the study of doping limits (r2SCAN+rVV10, against HSE06's band edges) predicts that As1 Bi3 Se3 (No. 11) has an n-type pinning energy below the CBM of -0.19 eV and a p-type pinning energy relative to the VBM of 0.56 eV.
r²SCAN predicts that Ge1 S2 Sc4(130) (No. 63) (remark: on (130), next to Sc) has a r2SCAN activation energy for dissociation of adsorbed NH$_{3}$ of 0.79 eV, a r2SCAN dissociative adsorption energy of NH$_{3}$ (adjacent fragments) of -2.45 eV and an energy of the NH$_{3}$ dissociation transition state with the r2SCAN functional of -0.294 eV.
r²SCAN predicts that the (20-1) surface of KTa2Te4 (C2/m) (slab: large) has an O adsorption energy (r2SCAN) of -0.177 eV.
r²SCAN predicts that Ir3 O8 Ru1 (No. 71) has a maximum on-site magnetic moment of 0.49 μ_B, a magnetization of 0.05 T, an absolute DOS spin polarization at E$_{F}$ of 9 % and an energy of the lowest non-ferromagnetic order relative to the ferromagnetic state of 9 meV per magnetic atom.